DFT results

We ran r2SCAN+rVV10 on a parallel bilayer of BN midway between Ab Bc and Ab Ca stacking (strain: -1% biaxial, stacking order: bottom → top, anions: uppercase) (remark: not checked against measurements) and found that its energy relative to Ab Bc stacking is 4.33 meV per unit cell and its interlayer spacing between the facing atomic planes is 3.328 Å.